When an In atom (bonded to 5 O; to 6 O without the defect; 2.38 Å from the defect) at an O vacancy (charge +2; the missing O was bonded to 2 In and 1 Zn; nearest metals In at 2.2 Å, In at 2.4 Å, Zn at 2.6 Å, Zn at 3.7 Å and Zn at 3.7 Å) in low-density a-InGaZnO4 (ρ = 5.53 g/cm³) is calculated with LAK on r²SCAN geometries (remark: such values missed their lab check, which had only other elements; a learned potential made the glass), the quadrupole coupling constant C_Q of ¹¹⁵In is -236 MHz.